First-principles data

DFT (PBEsol) run on monoclinic MoNbAs4 (Cm), uniaxially strained by +2.4% along [010] finished: cell volume per atom = 18 Å3/atom